Calculated properties

compound	case	method	remark	result
low-cristobalite SiO<sub>2</sub>(101) carrying 4.9 single (Q³) SiOH groups per 100 Å²	reaction O-Si(NMe2)3* + NH3 → O-Si(NH2)(NMe2)2* + HNMe2 (co-reactant's ligand exchange; following O-H* + Si(NMe2)4 → O-Si(NMe2)3* + HNMe2; the grafted Si is bonded to one O of the surface), A<sub>cell</sub> = 1.63 nm²	r²SCAN+rVV10	not checked against measurements	energy of adsorption of the unreacted species (exothermic taken as negative) -0.69 eV; ΔE<sub>rxn</sub> (separated reactants → separated products) -0.04 eV; ΔE from infinitely separated reactants to infinitely separated products for the best of the sites tested -0.15 eV; pre-desorption reaction energy E<sub>rxn</sub> (vs. separated reactants) -0.61 eV; energy change on desorption of the product molecule (adsorbed → gas) 0.57 eV
amorphous In-Zn oxide (In:Zn = 1:5)	O atom (bonded to 4 Zn at 1.88 to 2.09 Å), defect-free, quenched sample 4	DFT-r2SCAN	such values missed their lab check; a learned potential made the glass	oxygen-17 quadrupolar coupling C_Q 3.12 MHz; quadrupolar asymmetry 0.71
a shorted capacitor of polar (Pca21) ZrO2 (001) between Mo-ended MoN(0001) electrodes	8 cation planes thick, NiAs-type MoN strained to fit the film, abrupt single-domain model, polarization counted from cubic fluorite	self-consistent HSE06 on r²SCAN+rVV10 geometries	the same calculation in HSE06 missed its lab check; the electrode is strained by up to 7.6%; a hybrid is unreliable in the metal	electron barrier height for polarization directed away from the interface 1.49 eV; Φ<sub>n</sub> (P pointing toward the interface) 2.46 eV; hole barrier Φ<sub>h</sub> at the interface with negative bound polarization charge 4.05 eV; hole Schottky barrier height with polarization pointing toward the interface 3.09 eV
single Nb adatom at a densely packed step edge of V(110)	-	transition-state theory on PBEsol	the same calculation in r2SCAN+rVV10 missed its lab check on barriers	edge-diffusion jump rate per path along the base of the step at 25 °C 1.3e+09 s⁻¹; edge-diffusion jump rate per path along the base of the step at 100 °C 5.7e+09 s⁻¹; edge-diffusion jump rate per path along the base of the step at 250 °C 3.2e+10 s⁻¹; edge-diffusion jump rate per path along the base of the step at 400 °C 8.3e+10 s⁻¹